Computed values

- hydroxylated (101) face of α-cristobalite (SiO2) bearing 4.9 Q³ silanols per nm², etch step (*O)3SiCl + HCl(g) + H2O(g) → (*O)2SiCl2 + *OH + H2O(g) (HCl breaking the Si-O back bond, with H2O as the proton's relay), 1.63 nm² cell: rev-vdW-DF2//r2SCAN+rVV10 (remark: not checked against measurements; a proton is already shared or passed in the adsorbed state) energy of co-adsorption of both molecules prior to reaction (exothermic negative) -1.29 eV
- CuCl surface with (110) orientation, reaction Cu* + Cl* + Hacnac(g) → Cu vacancy + Cu(acnac)(g) + HCl(g) (acnac = 4-iminopent-2-en-2-olate) at a top Cu atom (originally bonded to 3 Cl), 1.60 nm² cell: r2SCAN+rVV10 (remark: this method missed its lab check on which materials etch; the whole slab distorted, so it may not be the real surface) ΔE_overall per atom removed 2.96 eV